Relaxed structures from a DFT study of In on As's site in InGaAs2 (P-4m2)

They can include metastable forms and reference structures, such as a clean host or a free molecule. Learned potentials proposed many of the starting structures, and made any amorphous part.

A periodic cell (As127Ga64In65), relaxed in HSE06:
256
Lattice="-16.6389 0 11.8529 16.6389 0 11.8529 0 16.6389 -11.8529" pbc="T T T"
As 0.006 14.564 -10.24
Ga 2.087 14.565 -8.879
As -2.08 16.594 -7.516
In 0.007 12.48 -5.929
As 0.006 6.239 -4.34
As -4.167 10.399 -4.34
As 0.006 10.399 -4.339
As 4.176 10.397 -4.34
As -8.337 14.568 -4.346
As -4.168 14.564 -4.34
As 0.008 14.564 -4.34
As 4.176 14.568 -4.346
As 8.32 14.551 -4.328
Ga -2.08 10.4 -2.977
Ga 2.089 10.394 -2.977
Ga -10.402 14.554 -2.959
Ga -6.258 14.574 -2.988
Ga -2.08 14.567 -2.984
Ga 2.098 14.573 -2.988
Ga 6.241 14.554 -2.959
Ga 10.396 14.557 -2.958
As -2.08 8.319 -1.613
As 2.074 8.319 -1.603
As -6.27 12.495 -1.64
As -2.08 12.493 -1.63
As 2.109 12.495 -1.64
As 6.236 12.469 -1.591
As -2.08 16.634 -1.595
As 10.393 16.636 -1.6
In 0.025 4.108 -0.074
In -4.186 12.53 -0.074
In 0.025 12.529 -0.073
In 4.148 4.175 0.004
In -8.306 8.319 -0.003
In -4.148 8.319 -0.003
In -0.012 8.319 -0.004
In 4.146 8.319 -0.002
In 8.311 8.319 0.012
In -12.462 12.482 0.021
In -8.308 12.463 0.004
In 4.147 12.463 0.004
In 8.301 12.482 0.021
In 12.462 12.484 0.035
In -8.321 16.635 0
In 4.161 16.635 0
In 12.473 16.627 -0.006
As -4.161 6.169 1.504
As 0.002 6.168 1.502
As -4.162 10.469 1.503
As 0.001 10.469 1.504
As -4.16 2.067 1.578
As -0.001 2.067 1.578
As 4.156 2.086 1.591
As 8.294 6.242 1.61
As -8.277 6.254 1.613
As 4.116 6.254 1.613
As -12.454 10.396 1.61
As -8.277 10.384 1.613
As 4.116 10.384 1.613
As 8.294 10.396 1.61
As 12.469 10.395 1.615
As -12.473 14.566 1.603
As -8.316 14.552 1.591
As -4.16 14.571 1.578
As -0.001 14.571 1.578
As 4.156 14.552 1.591
As 8.313 14.567 1.603
As 12.472 14.564 1.613
Ga -2.08 2.001 2.949
Ga -2.078 6.056 2.869
Ga -2.082 10.581 2.87
Ga -2.08 14.637 2.949
Ga 2.072 2.08 2.953
Ga 6.232 2.08 2.963
Ga -10.361 6.245 2.969
Ga -6.163 6.235 2.955
Ga 2.003 6.234 2.954
Ga 6.201 6.245 2.969
Ga 10.379 6.241 2.974
Ga -14.54 10.397 2.974
Ga -10.362 10.393 2.969
Ga -6.164 10.403 2.955
Ga 2.002 10.404 2.954
Ga 6.201 10.393 2.969
Ga 10.379 10.397 2.974
Ga 14.559 10.39 2.974
Ga 14.559 14.531 2.972
Ga -10.392 14.557 2.963
Ga -6.232 14.558 2.953
Ga 2.072 14.558 2.953
Ga 6.232 14.557 2.963
Ga 10.391 14.565 2.973
In -2.08 8.318 4.032
As 2.083 0.01 4.334
As -2.08 4.051 4.303
As -6.227 4.159 4.327
As 2.066 4.159 4.328
As 6.223 4.161 4.331
As -10.294 8.319 4.347
As 6.133 8.319 4.347
As 10.356 8.319 4.343
As -14.549 12.481 4.334
As -10.384 12.477 4.331
As -6.227 12.478 4.327
As 2.066 12.478 4.327
As 6.223 12.477 4.331
As 10.388 12.481 4.334
As 14.559 12.462 4.339
As -2.08 12.587 4.303
As -6.244 16.628 4.334
As 2.083 16.628 4.334
As -5.963 8.319 4.357
As 1.802 8.319 4.356
In -8.326 0.012 5.923
In -4.163 0.004 5.926
In 0.003 0.004 5.926
In 4.166 0.012 5.923
In -4.143 4.139 5.91
In -0.017 4.138 5.91
In -12.465 4.158 5.924
In -8.305 4.163 5.926
In 4.144 4.162 5.926
In 8.305 4.157 5.924
In 12.471 4.158 5.924
In -16.618 8.319 5.921
In -12.409 8.319 5.92
In -8.152 8.319 5.909
In 3.991 8.319 5.909
In 8.248 8.319 5.92
In 12.458 8.319 5.922
In -12.465 12.48 5.924
In -8.304 12.476 5.926
In -4.143 12.5 5.91
In -0.017 12.499 5.91
In 4.144 12.476 5.926
In 8.305 12.48 5.924
In 12.471 12.48 5.924
In -8.327 16.626 5.923
In -4.164 16.634 5.926
In 0.003 16.634 5.925
In 4.166 16.626 5.922
In -3.954 8.32 6.218
In -0.206 8.318 6.219
As -12.463 2.07 7.507
As -8.319 2.087 7.525
As -4.159 2.079 7.53
As -0.001 2.078 7.531
As 4.158 2.087 7.525
As 8.302 2.07 7.507
As 12.471 2.074 7.513
As -12.462 6.241 7.513
As -8.295 6.246 7.518
As 4.134 6.246 7.518
As 8.302 6.241 7.513
As 12.472 6.239 7.513
As -8.295 10.392 7.518
As 4.134 10.392 7.518
As 8.302 10.397 7.513
As -4.16 14.56 7.531
As -0.001 14.559 7.53
As 4.158 14.551 7.525
As -4.151 6.152 7.61
As -0.01 6.15 7.611
As -4.151 10.488 7.611
As -0.01 10.487 7.61
Ga -10.398 2.083 8.894
Ga -6.243 2.081 8.895
Ga -2.08 2.072 8.9
Ga 2.082 2.081 8.895
Ga 6.237 2.083 8.894
Ga 10.381 2.064 8.865
Ga -14.55 6.244 8.876
Ga -10.389 6.247 8.885
Ga -6.257 6.221 8.934
Ga 2.097 6.22 8.935
Ga 6.228 6.247 8.885
Ga 10.389 6.244 8.876
Ga 14.559 6.238 8.876
Ga -10.389 10.391 8.885
Ga -6.257 10.417 8.934
Ga 2.096 10.417 8.934
Ga 6.228 10.391 8.885
Ga 10.389 10.394 8.876
Ga -2.08 14.566 8.9
Ga 2.082 14.557 8.895
Ga -2.081 6.186 8.98
Ga -2.08 10.452 8.98
As -14.53 4.143 10.212
As 10.37 4.143 10.213
As 14.559 4.144 10.223
As 10.405 8.319 10.25
As -10.4 -0.001 10.258
As -6.246 0.002 10.253
As 2.085 0.001 10.253
As 6.239 -0.001 10.258
As -6.252 4.144 10.291
As -2.08 4.117 10.324
As 2.092 4.144 10.291
As -10.403 4.169 10.262
As 6.242 4.169 10.262
As -10.401 8.319 10.263
As -6.241 8.319 10.276
As -2.08 8.319 10.282
As 2.08 8.319 10.276
As 6.241 8.319 10.263
As -6.252 12.494 10.291
As -2.08 12.521 10.324
As 2.091 12.493 10.29
As 6.242 12.469 10.262
As 2.085 16.636 10.253
In -4.166 0.012 11.847
In 0.005 0.012 11.847
In 12.454 4.109 11.78
In 0.005 16.626 11.847
In -12.478 0.003 11.853
In 8.318 0.003 11.853
In -8.338 4.156 11.874
In -4.177 4.154 11.888
In 0.016 4.154 11.888
In 4.178 4.156 11.874
In 8.331 4.175 11.857
In -4.163 8.319 11.873
In 0.003 8.319 11.873
In 4.167 8.319 11.865
In 0.016 12.484 11.888
As 8.323 2.087 13.444
As -8.326 2.072 13.456
As -4.167 2.074 13.466
As 0.006 2.074 13.466
As 4.166 2.071 13.456
As -4.17 6.243 13.468
As 0.009 6.243 13.468
As 4.185 6.242 13.463
As 0.009 10.395 13.468
Ga -6.248 2.072 14.826
Ga -2.08 2.106 14.825
Ga 2.087 2.072 14.826
Ga 6.247 2.08 14.816
Ga 10.407 2.08 14.806
Ga -2.08 6.247 14.827
Ga 2.099 6.241 14.827
As -10.4 -0.001 16.178
As -2.08 0.044 16.19
As 6.239 -0.001 16.178
As 10.395 0.01 16.186
As -6.251 4.157 16.187
As -2.08 4.175 16.192
As 2.09 4.157 16.187
As 6.255 4.161 16.184
As -2.08 8.319 16.196
As 2.122 8.319 16.196
In 0.007 4.158 17.777
As 0.008 2.074 19.365
Ga -2.08 2.071 20.721
Ga 2.098 2.064 20.718
As -2.08 0.004 22.111

A periodic cell (As127Ga64In65, charge +2), relaxed in DD-r2SCAN (8% exact exchange):
256
Lattice="-16.578 0 11.8196 16.578 0 11.8196 0 16.578 -11.8196" pbc="T T T"
As -0.002 14.5 -10.232
Ga 2.036 14.492 -8.839
In -0.011 12.434 -5.902
In 4.138 12.439 -5.899
As -0.005 6.218 -4.318
As -4.141 10.36 -4.318
As 0 10.36 -4.315
As 4.143 10.369 -4.314
As -8.31 14.474 -4.326
As -4.154 14.506 -4.316
As -0.007 14.508 -4.313
As 4.14 14.509 -4.308
As 8.292 14.509 -4.308
Ga -2.074 6.218 -2.956
Ga 2.069 6.241 -2.966
Ga -2.072 10.36 -2.956
Ga 2.071 10.369 -2.955
Ga 6.216 10.414 -2.958
Ga -6.236 14.453 -2.98
Ga -2.083 14.499 -2.954
Ga 6.216 14.521 -2.95
Ga 2.065 14.507 -2.949
Ga 10.368 14.507 -2.949
As -2.073 8.289 -1.597
As 2.068 8.298 -1.595
As -6.206 12.411 -1.599
As -2.068 12.432 -1.595
As 2.071 12.437 -1.593
As 6.216 12.464 -1.589
In -4.149 4.143 0.003
In -0.012 4.156 -0.002
In 4.126 4.208 -0.017
In -4.142 8.287 -0.002
In -0.003 8.291 -0.002
In 4.138 8.307 -0.003
In 8.294 8.307 -0.003
In -8.272 12.37 -0.017
In -4.134 12.422 -0.002
In 0.003 12.435 0.003
In 4.142 12.44 0
In 8.291 12.44 0
In 12.429 12.434 0.003
As -4.148 2.07 1.597
As -0.001 2.078 1.587
As 4.158 2.15 1.62
As -8.286 6.208 1.595
As -4.143 6.216 1.592
As -0.006 6.221 1.594
As 4.138 6.241 1.607
As 8.295 6.241 1.607
As -12.44 10.337 1.607
As -8.283 10.337 1.607
As -4.14 10.357 1.594
As -0.003 10.362 1.592
As 4.141 10.37 1.595
As 8.292 10.37 1.595
As 12.435 10.362 1.592
As -12.42 14.428 1.62
As -8.304 14.428 1.62
As -4.144 14.5 1.587
As 0.003 14.508 1.597
As 4.142 14.509 1.595
As 8.29 14.509 1.595
As 12.43 14.508 1.597
Ga -6.214 6.221 2.948
Ga 2.069 10.357 2.948
Ga 6.216 10.353 2.945
Ga 10.364 10.357 2.948
Ga 6.216 14.503 2.948
Ga -2.083 2.071 2.958
Ga 2.036 2.086 2.981
Ga 6.216 2.076 3.007
Ga -2.076 6.218 2.955
Ga 2.06 6.225 2.955
Ga 6.216 6.223 2.956
Ga 10.372 6.225 2.955
Ga -10.362 10.355 2.956
Ga -6.206 10.353 2.955
Ga -2.069 10.36 2.955
Ga 14.502 10.36 2.955
Ga -10.362 14.502 3.007
Ga -6.181 14.492 2.981
Ga -2.063 14.507 2.958
Ga 2.078 14.509 2.959
Ga 10.354 14.508 2.959
Ga 14.495 14.507 2.958
As -2.075 0 4.316
As 2.072 0 4.314
As -6.207 4.148 4.308
As -2.071 4.143 4.313
As 2.069 4.155 4.324
As 6.216 4.155 4.33
As -10.362 8.29 4.315
As -6.208 8.288 4.314
As -2.073 8.289 4.314
As 2.063 8.29 4.314
As 6.216 8.288 4.315
As 10.37 8.29 4.314
As -14.509 12.423 4.324
As -10.362 12.423 4.33
As -6.214 12.423 4.324
As -2.074 12.435 4.313
As 2.062 12.43 4.308
As 6.216 12.427 4.304
As 10.371 12.43 4.308
As 14.507 12.435 4.313
In -4.15 0 5.91
In -0.009 0 5.914
In 4.133 0 5.926
In 8.3 0 5.926
In -4.144 4.148 5.908
In -0.011 4.144 5.918
In 4.139 4.139 5.921
In 8.294 4.139 5.921
In 12.443 4.144 5.918
In -12.436 4.183 5.884
In -8.287 4.183 5.883
In -12.441 8.309 5.897
In -8.282 8.309 5.897
In -4.14 8.29 5.909
In -0.005 8.288 5.909
In 4.137 8.269 5.897
In 8.296 8.269 5.897
In 12.438 8.288 5.909
In 16.572 8.29 5.909
In -8.284 12.439 5.921
In -4.135 12.434 5.917
In -0.001 12.43 5.908
In 4.142 12.395 5.883
In 8.291 12.395 5.884
In 12.434 12.43 5.908
As -12.414 2.104 7.493
As -8.309 2.104 7.493
As -4.154 2.072 7.503
As -0.007 2.07 7.507
As 4.14 2.069 7.512
As 8.292 2.069 7.512
As 12.439 2.07 7.507
As -12.438 6.241 7.494
As -8.286 6.241 7.494
As -4.141 6.218 7.501
As 0 6.218 7.504
As 4.143 6.209 7.506
As 8.29 6.209 7.506
As 12.433 6.218 7.505
As 4.14 10.337 7.494
As 8.292 10.337 7.494
As -8.288 10.369 7.506
As -4.145 10.36 7.504
As -0.005 10.36 7.501
As -4.139 14.508 7.507
As 0.008 14.506 7.503
As 4.164 14.474 7.493
Ga -14.487 2.125 8.84
Ga -6.236 2.125 8.84
Ga -10.362 6.358 8.835
Ga 6.216 10.22 8.835
Ga 2.091 14.453 8.84
Ga -2.083 2.079 8.865
Ga 2.065 2.071 8.87
Ga 6.216 2.057 8.869
Ga 10.368 2.071 8.871
Ga 14.515 2.079 8.866
Ga -10.362 2.37 8.888
Ga -6.214 6.241 8.853
Ga -2.072 6.218 8.863
Ga 2.071 6.209 8.864
Ga 6.216 6.164 8.862
Ga 10.362 6.208 8.864
Ga 2.068 10.337 8.854
Ga 10.364 10.337 8.854
Ga -6.216 10.369 8.864
Ga -2.074 10.36 8.863
Ga 6.216 14.208 8.889
Ga -2.063 14.499 8.865
In -10.362 0 9.962
As -6.277 0 10.169
As -2.102 0 10.218
As 2.056 0 10.229
As 6.216 0 10.233
As 10.377 0 10.229
As -2.068 4.146 10.225
As 2.07 4.141 10.226
As 6.216 4.114 10.231
As 10.362 4.141 10.226
As 14.5 4.146 10.225
As -14.517 4.167 10.221
As -6.206 4.167 10.221
As -10.362 4.355 10.247
As 6.216 8.207 10.234
As -6.214 8.298 10.225
As -2.073 8.289 10.222
As 2.068 8.28 10.225
As 10.364 8.28 10.225
As -10.362 8.371 10.234
As 6.216 12.224 10.247
As -6.216 12.437 10.226
As -2.078 12.432 10.225
As 2.061 12.411 10.221
In -16.559 0 11.825
In -4.165 0 11.825
In -0.02 0 11.824
In 4.135 0 11.82
In 8.297 0 11.82
In 12.452 0 11.824
In 0.003 4.143 11.822
In 4.142 4.138 11.819
In 8.291 4.138 11.819
In -8.271 4.208 11.803
In -4.134 4.156 11.818
In -4.142 8.291 11.817
In -0.004 8.287 11.817
In 4.138 8.271 11.817
In 8.294 8.271 11.817
In -0.012 12.422 11.818
In 4.126 12.37 11.803
In -12.681 0 12.061
In -8.043 0 12.061
As -8.304 2.15 13.439
As -4.144 2.078 13.407
As 0.003 2.07 13.416
As 4.142 2.069 13.415
As 8.29 2.069 13.415
As -4.14 6.221 13.413
As -0.003 6.216 13.411
As 4.141 6.208 13.414
As -0.006 10.357 13.413
Ga -6.181 2.086 14.8
Ga -2.063 2.071 14.777
Ga 2.078 2.069 14.779
Ga 6.216 2.075 14.767
Ga 10.355 2.069 14.779
Ga -2.069 6.218 14.775
Ga 2.069 6.221 14.768
Ga 6.216 6.225 14.765
Ga 2.06 10.353 14.775
As -6.218 0 16.133
As -2.071 0 16.136
As 2.082 0 16.15
As 6.216 0 16.127
As -2.074 4.143 16.133
As 2.062 4.148 16.127
As -6.214 4.155 16.144
As 6.216 4.151 16.123
As -2.073 8.289 16.133
As 2.063 8.288 16.134
As -10.362 0 16.156
As 10.35 0 16.15
In -4.137 0 17.734
In 0.004 0 17.729
In 4.165 0 17.736
In 8.267 0 17.736
In -0.001 4.148 17.728
As 0.008 2.072 19.323
As -2.044 0 22.038
As 2.131 0 21.988

A periodic cell (As127Ga64In65, charge +1, net moment 1 μB), relaxed in DD-r2SCAN (8% exact exchange):
256
Lattice="-16.578 0 11.8196 16.578 0 11.8196 0 16.578 -11.8196" pbc="T T T"
As 0.009 14.505 -10.23
Ga -2.074 14.51 -8.866
Ga 2.043 14.489 -8.831
In -4.15 12.438 -5.91
In -0.014 12.431 -5.897
In 4.134 12.434 -5.89
As -8.298 14.456 -4.361
As -0.001 6.214 -4.319
As -4.144 10.363 -4.319
As -0.003 10.357 -4.312
As 4.141 10.364 -4.308
As -4.166 14.512 -4.31
As -0.014 14.508 -4.308
As 4.138 14.509 -4.304
As 8.294 14.509 -4.304
Ga -2.07 6.217 -2.956
Ga -2.076 10.361 -2.956
Ga 2.068 10.363 -2.951
Ga 6.216 10.402 -2.953
Ga -6.258 14.472 -2.976
Ga -2.093 14.504 -2.953
Ga 2.06 14.507 -2.948
Ga 6.216 14.517 -2.948
Ga 10.372 14.507 -2.948
As -2.073 8.289 -1.599
As 2.068 8.289 -1.594
As -6.217 12.421 -1.599
As -2.076 12.433 -1.595
As 2.067 12.434 -1.593
As 6.216 12.457 -1.588
In -4.141 4.145 0
In 0 4.15 -0.002
In 4.145 4.187 -0.018
In -4.141 8.293 -0.004
In -0.005 8.285 -0.004
In 4.14 8.297 -0.002
In 8.292 8.297 -0.002
In -8.291 12.39 -0.02
In -4.146 12.428 -0.002
In -0.004 12.433 0
In 4.14 12.436 -0.001
In 8.293 12.437 -0.001
As -4.14 2.07 1.592
As 0.009 2.073 1.589
As 4.15 2.154 1.649
As -8.285 6.215 1.59
As -4.136 6.221 1.586
As -0.003 6.215 1.594
As 4.141 6.23 1.603
As 8.291 6.23 1.604
As -12.437 10.348 1.603
As -8.287 10.348 1.603
As -4.143 10.362 1.595
As -0.009 10.357 1.586
As 4.139 10.363 1.59
As 8.293 10.363 1.59
As 12.442 10.357 1.586
As -12.428 14.424 1.648
As -8.299 14.423 1.647
As -4.155 14.505 1.589
As -0.006 14.507 1.592
As 4.141 14.507 1.592
As 8.291 14.507 1.592
As 12.438 14.508 1.592
Ga -6.208 6.225 2.94
Ga 2.062 10.353 2.94
Ga 6.216 10.354 2.941
Ga 10.37 10.353 2.94
Ga 6.216 14.505 2.947
Ga -2.074 2.068 2.954
Ga 2.043 2.089 2.989
Ga 6.214 2.095 3.018
Ga -2.074 6.216 2.956
Ga 2.065 6.221 2.956
Ga 6.216 6.223 2.959
Ga 10.368 6.221 2.956
Ga -10.362 10.355 2.959
Ga -6.21 10.357 2.956
Ga -2.072 10.362 2.956
Ga 14.504 10.362 2.956
Ga -10.364 14.483 3.018
Ga -6.19 14.489 2.988
Ga -2.071 14.51 2.954
Ga 2.071 14.509 2.952
Ga 10.361 14.509 2.951
As -2.074 0 4.317
As 2.071 0 4.322
As -2.073 4.14 4.315
As -6.2 4.154 4.291
As 2.064 4.158 4.335
As 6.216 4.167 4.35
As -10.362 8.288 4.315
As -6.21 8.29 4.312
As -2.073 8.289 4.314
As 2.065 8.288 4.312
As 6.216 8.29 4.315
As 10.368 8.288 4.312
As -14.514 12.42 4.335
As -10.362 12.411 4.35
As -6.21 12.42 4.334
As -2.072 12.438 4.315
As 2.055 12.425 4.292
As 6.216 12.423 4.295
As 10.378 12.424 4.291
As 14.505 12.438 4.315
In -4.154 0 5.907
In -0.008 0 5.917
In 4.137 0 5.926
In 8.295 0 5.926
In -4.15 4.14 5.91
In -0.014 4.147 5.923
In 4.134 4.144 5.929
In 8.298 4.143 5.93
In 12.447 4.146 5.923
In -8.277 4.187 5.865
In -12.44 8.305 5.9
In -8.283 8.305 5.9
In -4.142 8.288 5.909
In -0.003 8.29 5.909
In 4.138 8.273 5.9
In 8.295 8.273 5.9
In 12.436 8.29 5.909
In 16.575 8.288 5.909
In -8.28 12.434 5.93
In -4.131 12.432 5.923
In 0.005 12.438 5.91
In 4.132 12.393 5.866
In 8.301 12.391 5.865
As -12.424 2.121 7.46
As -8.298 2.122 7.458
As -4.166 2.066 7.51
As -0.014 2.07 7.512
As 4.138 2.069 7.516
As 8.294 2.069 7.516
As 12.446 2.07 7.511
As -12.436 6.236 7.49
As -8.288 6.236 7.49
As -4.144 6.215 7.5
As -0.003 6.221 7.508
As 4.141 6.214 7.512
As 8.291 6.214 7.512
As 12.435 6.221 7.507
As 4.142 10.342 7.49
As 8.29 10.342 7.49
As -8.286 10.364 7.512
As -4.143 10.357 7.507
As -0.001 10.363 7.5
As -4.132 14.508 7.511
As 0.021 14.512 7.51
As 4.154 14.457 7.46
Ga -14.465 2.103 8.845
Ga -6.258 2.105 8.843
Ga -10.359 2.294 8.845
Ga -10.362 6.326 8.843
Ga 6.216 10.252 8.843
Ga 6.219 14.284 8.845
Ga 2.113 14.474 8.845
Ga -2.093 2.074 8.867
Ga 2.06 2.071 8.872
Ga 6.216 2.061 8.871
Ga 10.372 2.071 8.872
Ga -14.504 6.229 8.854
Ga -6.219 6.23 8.854
Ga -2.076 6.217 8.864
Ga 2.068 6.215 8.868
Ga 6.216 6.176 8.867
Ga 10.364 6.215 8.868
Ga 2.074 10.349 8.854
Ga 10.359 10.348 8.853
Ga -6.214 10.363 8.868
Ga -2.07 10.361 8.863
Ga -2.052 14.504 8.867
In -10.366 0 10.01
As -6.358 0 10.2
As -2.132 0 10.227
As 2.045 0 10.232
As 6.216 0 10.235
As 10.387 0 10.232
As -2.076 4.145 10.225
As 2.067 4.144 10.227
As 6.216 4.121 10.231
As 10.365 4.144 10.227
As 14.509 4.145 10.224
As -14.506 4.156 10.221
As -6.217 4.157 10.221
As -10.362 4.3 10.218
As 6.216 8.225 10.232
As -6.214 8.29 10.225
As -2.073 8.289 10.221
As 2.068 8.288 10.225
As 10.364 8.288 10.225
As -10.362 8.353 10.232
As 6.216 12.278 10.218
As -6.213 12.434 10.227
As -2.069 12.433 10.224
As 2.072 12.422 10.221
In -16.5 0 11.816
In -4.223 0 11.816
In -0.04 0 11.819
In 4.13 0 11.818
In 8.302 0 11.818
In 12.472 0 11.819
In -4.146 4.15 11.817
In -0.004 4.145 11.819
In 4.14 4.141 11.819
In 8.293 4.141 11.819
In -8.291 4.188 11.8
In -4.141 8.285 11.816
In -0.005 8.293 11.816
In 4.14 8.281 11.817
In 8.293 8.281 11.817
In -4.141 12.433 11.819
In 0 12.428 11.817
In 4.145 12.391 11.801
In -12.489 0 12.062
In -8.222 0 12.066
As -4.155 2.073 13.408
As -0.006 2.07 13.411
As 4.141 2.071 13.412
As 8.291 2.071 13.411
As -4.143 6.216 13.414
As -0.009 6.221 13.406
As 4.139 6.215 13.41
As -0.003 10.362 13.414
As -8.299 2.155 13.467
Ga -6.19 2.089 14.808
Ga -2.071 2.068 14.774
Ga 2.071 2.069 14.771
Ga 6.216 2.073 14.767
Ga 10.361 2.069 14.771
Ga -2.072 6.216 14.776
Ga 2.062 6.225 14.76
Ga 6.216 6.224 14.76
Ga 2.065 10.357 14.776
As -6.217 0 16.141
As -2.071 0 16.137
As 2.081 0 16.14
As 6.216 0 16.126
As 10.351 0 16.14
As -2.072 4.14 16.135
As 2.055 4.153 16.111
As 6.216 4.154 16.114
As -2.073 8.289 16.134
As 2.065 8.289 16.131
As -10.362 0 16.155
As -6.21 4.158 16.154
In -4.137 0 17.736
In 0.008 0 17.727
In 4.16 0 17.736
In 8.272 0 17.736
In 0.005 4.14 17.729
In 4.132 4.185 17.686
As 0.021 2.066 19.33
Ga -2.052 2.074 20.687
As -2.014 0 22.047
As 2.213 0 22.023
